gas-phase reaction COF2 → CF2 + O | ωB97M-V//PBE0-D3(BJ) (remark: not checked against measurements) | ΔH_diss(298 K) of the bond 656.6 kJ/mol | Gibbs free energy of reaction at 298 K and 1 bar 614 kJ/mol | Gibbs free energy of reaction at 500 K and 1 bar 584 kJ/mol | Gibbs free energy of reaction at 700 K and 1 bar 555 kJ/mol
gas-phase dissociative electron attachment e⁻ + 2-C5F8 → C2F5 + CF3CC⁻, parent molecule: octafluoro-2-pentyne | PBE0-D3(BJ)//ωB97X-D3(BJ) (remark: not checked against measurements) | thermochemical threshold Eth(0 K) 1.20 eV
Ta (Im-3m, cubic), C trapped at a vacancy, carbon with 6 Ta in its first coordination shell | r²SCAN+rVV10 on rescaled r²SCAN geometries (remark: not checked against measurements) | vacancy trapping energy of interstitial carbon neglecting zero-point energy (positive when trapping is favorable) 0.45 eV | energy released when the vacancy captures an interstitial C atom (positive if exothermic, with r²SCAN zero-point correction) 0.45 eV
boron-doped wurtzite AlN, 16.7% of cation sites, column-ordered along the c direction, fully relaxed Al40B8N48 supercell, single-domain | r²SCAN+rVV10 | clamped-ion term e33^(0) -0.43 C/m² | internal-strain term of e33 1.85 C/m² | clamped-ion elastic constant C33 509 GPa
orthorhombic Cu3Ge, at the r2SCAN equilibrium geometry, lattice constants ordered a < c < b | PBEsol + Boltzmann transport with a constant relaxation time (remark: the same calculation in r2SCAN missed its lab check on Hall coefficients for a constant mean free path) | ordinary Hall effect (OHE) coefficient in a weak a-axis magnetic field at 295 K (negative for electrons) 1.34 ×10⁻¹⁰ m³/C | normal Hall coefficient at 295 K (low field along b, negative for n-type conduction) 0.505 ×10⁻¹⁰ m³/C | ordinary Hall coefficient R0 in the low-field limit (T = 295 K, H ∥ c, negative for electrons) 1.01 ×10⁻¹⁰ m³/C | directional mean of the ordinary Hall coefficient for ωcτ ≪ 1 at 295 K (RH < 0 for electrons) 0.949 ×10⁻¹⁰ m³/C
Al-terminated γ-TiAl(110) surface with adsorbed Al(N(CH3)2)Br2 | optB88-vdW//rev-vdW-DF2 (remark: the same calculation in rev-vdW-DF2 missed its lab check on binding energies) | Gibbs free energy change on adsorption (harmonic) at 200 °C and 10 Pa -1.08 eV | Gibbs free energy change on adsorption (harmonic) at 300 °C and 10 Pa -0.79 eV | Gibbs free energy change on adsorption (harmonic) at 400 °C and 10 Pa -0.50 eV
In-Ga-Zn oxide (amorphous, 1:1:4 metal atomic ratio), O atom (bonded to 1 In, 1 Ga and 2 Zn; 3.96 Å from the defect) at interstitial H (charge +1; as a hydroxyl; nearest metals Zn at 2.5 Å, Zn at 2.5 Å, In at 2.6 Å, Zn at 2.7 Å and In at 2.7 Å) | r²SCAN (remark: not checked against measurements; a learned potential made the glass; includes a lasting rearrangement of the glass; without the cell's charged background, about 0.2 eV higher per unit of positive charge; with the core hole its sign may differ) | initial-state O 1s core-level shift (CLS) from the mean O binding energy in the defect-free film -0.05 eV | initial-state ΔBE(O 1s) vs. the same atom without the defect -0.02 eV
alpha-quartz SiO2 (P3221, trigonal), substitutional C impurity at the Si site (C_Si), charge -1, spin 1/2, about C1 symmetry, nucleus: O with 2 Si at 1.60 to 1.61 Å, 3.78 Å from the atom with the most spin | r²SCAN on HSE06 geometries (remark: this charge is never the stable one) | ¹⁷O NQCC -5.58 MHz | net spin within the atom's Voronoi cell 0.004 electrons
(111) surface of TiN with a full oxygen overlayer where the next nitrogen layer would lie and hydrogen on every third oxygen atom, F atom (bonded to Ti of the surface; one of 2 alike) of reacted XeF2 (split into Xe (with no bond to the surface) and 2 × F (on Ti)), adsorbed at a surface density of 1.08 × 10¹⁴ per cm² | PBEsol ΔSCF on r²SCAN+rVV10 geometries (remark: not checked against measurements; an idealized termination; other products may be lower) | ΔBE(F 1s) vs. F bonded to Xe in XeF2(g) (adsorbate-free surface work function Φ added) -3.20 eV
CH3CH(CH3)CH3* dissociation to CH3CH(CH2)CH3* + H* on the NiAl(110) surface exposing both Al and Ni | rev-vdW-DF2 (remark: not checked against measurements) | energy of reaction with all species adsorbed separately 0.73 eV
CuI (bulk) (F-43m), etch reaction CuI(s) + pyridine(g) → CuI(py)(g) (py = pyridine) | HSE06-D3(BJ)//r²SCAN+rVV10 (remark: only r2SCAN+rVV10 has a lab check's verdict) | overall reaction energy per atom removed 0.97 eV
gas-phase ion-pair formation e⁻ + SiMe2(SMe) → SiMe(SMe)⁺ + CH3⁻ + e⁻ | r²SCAN-D4//ωB97X-D3(BJ) (remark: not checked against measurements) | thermochemical threshold Eth(0 K) 10.03 eV
adsorbate-free α-Al2O3(0001), reaction AlCl3(CO)* + 3 H* (on O) → Al vacancy holding 3 H + AlCl3(CO)(g) at a top Al atom (originally bonded to 3 O), 1.37 nm² slab cell | HSE06-D3(BJ)//r²SCAN+rVV10 (remark: not checked against measurements; a state may be metastable) | etch product desorption energy 2.91 eV
MgF2(110), reaction Mg* + 2 F* + 2 Hhfac(g) → Mg vacancy + Mg(hfac)2(g) + 2 HF(g) at a top Mg atom (originally bonded to 5 F), 1.58 nm² cell | rev-vdW-DF2//r²SCAN+rVV10 (remark: r2SCAN+rVV10 missed its lab check on which materials etch) | overall reaction energy per atom removed 3.79 eV
amorphous phase of ZrO2, reaction Zr-O + H2 → Zr-H + H-O of one molecule with one Zr-O bond, in the pre-reaction complex at one representative 2.12 Å Zr–O bond, attacked Zr coordinated by 7 O, leaving O by 3 Zr at 107° and 108° to that bond | r²SCAN+rVV10 (remark: a learned potential made the glass) | net Bader charge of the zirconium atom under attack 2.66 e | atoms-in-molecules (AIM) net charge of the leaving oxygen -1.31 e | Bader charge on the attacking H atom of the molecule 0.00 e | Bader charge on the transferred H atom -0.01 e
Mo (110), bare, reaction Ru(EtCp)(dmpd) → Ru(EtCp)* + dmpd* (Ru(EtCp)(dmpd) = (2,4-dimethylpentadienyl)(ethylcyclopentadienyl)ruthenium), in-plane cell area 1.12 nm² | r²SCAN+rVV10 (remark: this method missed its lab check on barriers; a higher saddle may lie on the way) | apparent activation energy relative to the separated reactants -3.08 eV | max ΔE‡ from a minimum on the path 0.97 eV
fluorine substituting for oxygen in amorphous indium gallium oxide with In:Ga = 1:2, O site, original bond lengths 1.83 Å (Ga), 2.06 Å (In), 2.15 Å (In) | HISS (remark: a learned potential made the glass; not checked against measurements; one site in one model) | (+1/-1) transition level below the conduction band 0.37 eV
beta-Si3N4 (P63/m, hexagonal), substitutional Zn impurity at the Si site (Zn_Si), charge 0, spin 1, about Cs symmetry, nucleus: Si with 4 N at 1.72 to 1.73 Å, 4.1 Å from the atom with the most spin, mean of 2 alike | HSE06 | net spin within the atom's Voronoi cell -0.002 electrons | integrated s spin density inside the atomic PAW sphere -0.003 electrons | spin-up minus spin-down p occupation in the atom's PAW sphere -0.008 electrons | d-orbital spin population in the atom's PAW sphere 0.005 electrons
[Ce(C3H2O4)(OH)(H2O)6] in water, dodecahedral, doublet, ligand bound by 1 carboxyl O; ligand, in any protonation state: malonate | B3LYP-D4/C-PCM with no outer waters | oxygen–hydrogen bond length for the most positive hydrogen 0.970 Å | vibrational ZPE 548.5 kJ/mol | CN of Ce 8
loss of S⁻ from gaseous CuS⁻ leaving a neutral Cu atom | ωB97M-V//ωB97X-D3(BJ) (remark: not checked against measurements) | fragmentation energy at 0 K 2.74 eV
Hf0.5Zr0.5O2, tetragonal, S.G. P42/nmc, 18.8% of cation sites occupied by Ti, relaxed lattice parameters and positions (zero stress), one Hf13Zr13Ti6O64 SQS, no configurational averaging | r²SCAN (remark: not checked against measurements; the tetragonal cell is distorted, and is tetragonal only on average) | smallest pseudocubic lattice constant 5.040 Å | second-longest pseudocubic lattice parameter 5.046 Å | max(apc, bpc, cpc) 5.287 Å
a-InGaZnO4 (cooling rate 270 K/ps), In atom (bonded to 5 O; to 6 O without the defect; 3.33 Å from the defect) at an O vacancy holding two H (charge +2; as one H on metal and a hydroxyl; the missing O was bonded to 2 In and 2 Zn; nearest metals Zn at 1.7 Å, Zn at 1.9 Å, In at 2.9 Å, In at 3.4 Å and Ga at 3.5 Å) | r²SCAN (remark: such values missed their lab check, which had only other elements; a learned potential made the glass; includes a lasting rearrangement of the glass) | ¹¹⁵In quadrupolar coupling constant C_Q -308 MHz | asymmetry parameter η of the electric field gradient tensor 0.33
m-HfO2, substitutional Zr impurity at the Hf site (Zr_Hf), most favourable atomic arrangement for each defect charge | HSE06 (remark: the supercell may bias an open shell's anisotropy; not checked against measurements) | defect level E(0/-1) − Ev, hydrostatic strain with ΔV/V₀ = -1.5% 5.643 eV | defect level E(0/-1) − Ev, hydrostatic strain with ΔV/V₀ = +1.5% 5.529 eV | ε(0/-1) − E_VBM at -2% biaxial (001) strain 5.724 eV | ε(0/-1) − E_VBM at +2% biaxial (001) strain 5.459 eV | CTL (0/-1) referenced to the valence band edge at -1% strain, uniaxial loading along [100] 5.642 eV | CTL (0/-1) referenced to the valence band edge at +1% strain, uniaxial loading along [100] 5.512 eV
the reaction CH3CHCH* → CH3CCH* + H* on Si-terminated C49-TiSi2(021) (axes a < c < b) | r²SCAN+rVV10//rev-vdW-DF2 (remark: the same calculation in rev-vdW-DF2 missed its lab check) | Ea from the adsorbed reactant 1.03 eV